Computed values

Compound, Symmetry, Functional, E_f [eV atom⁻¹]
Ag1 Hf1 S2 Sc1 Se2, No. 91, DFT-HSE06, -1.50
Fe5 Sb4, No. 87, DFT-r2SCAN, 0.09